| formula | symmetry | case | method | remark | formation enthalpy [eV/atom] |
|---|---|---|---|---|---|
| TiSTe | #186 | - | PET-OMAD-S (machine-learned potential) | doubtful: it includes the strain energy of another functional's geometry | -1.04 |
| Fe2CoPt2Ni | #99 | - | LDA | doubtful: it includes the strain energy of another functional's geometry | -0.02 |
| Pb3Cl3I2Br | #146 | - | LDA | - | -1.14 |
| Ni2CuAuSn8 | #139 | - | PET-OMat-S (machine-learned potential) | - | -0.10 |
| Mg6AgSn | #123 | - | LDA | - | -0.09 |
| ZnGa2Se2S2 | #5 | - | r2SCAN+D4 | - | -0.85 |
| CoIn2SnBi | #156 | - | r²SCAN | - | 0.22 |
| PbHgTeSe | #8 | - | r²SCAN | - | -0.30 |
| Ca2TiPbO6 | Fm-3m | - | MACE-MPA-0 (machine-learned potential) | - | -2.41 |
| Na3VS2Se2 | #35 | - | LDA | doubtful: it includes the strain energy of another functional's geometry | -0.89 |
| CsK2Au3 | P4/mmm | - | rSCAN | doubtful: it includes the strain energy of another functional's geometry | -0.29 |
| Li4OBrI | #107 | - | GGA-PBEsol | - | -1.68 |
| TiTaCo2Si2 | #38 | - | rVV10 | - | -0.28 |
| Hf2ZrSnSe8 | #12 | - | r2SCAN+rVV10 | - | -1.23 |
| RbKNa4H6 | #12 | - | LDA | - | -0.36 |
| Cd2HgSSe2 | #156 | - | SevenNet-0 (machine-learned potential) | - | -0.48 |
| Cr3N2 | #166 | - | RPA@r2SCAN | - | -0.47 |
| Ga4AlP3As2 | Imm2 | - | r²SCAN | - | -0.54 |
| PtCdAgZn | #99 | - | HSE06 | doubtful: it relaxed to a cell whose proportions differ from the given one's by over 8% | -0.23 |
| TiTaWAl | #216 | - | HSE06 | - | -0.23 |
| ZrTi2Ru | #123 | - | r2SCAN+rVV10 | - | -0.38 |
| Ca2La4Pd5Pt | #139 | - | PET-OMat-S (machine-learned potential) | - | -0.80 |
| RhZn2Ga | #194 | - | BLYP | doubtful: it includes the strain energy of another functional's geometry | -0.26 |
| ZrSe2Br2 | #12 | - | rVV10 | - | -1.26 |
| ZrTiSi2 | #26 | - | LDA | - | -0.90 |
| TiAgZnCd | #99 | - | GAM | - | -0.01 |
| SrPtP | #187 | - | MACE-MPA-0 (machine-learned potential) | - | -1.12 |
| ZnCdHg2SeTe3 | #25 | - | r2SCAN-L | - | -0.34 |
| CaSnS2 | P4/nmm | started as P21/m | RPA@r2SCAN | doubtful: it includes the strain energy of another functional's geometry | -1.48 |
| Ta2W2S7Se | #156 | - | rVV10 | - | -0.96 |
| La2Rh2Ag | P2/m | - | PET-MAD-S 1.6 (machine-learned potential) | - | -0.64 |
| Hf4NiAl | #97 | - | GGA-PBEsol | - | -0.26 |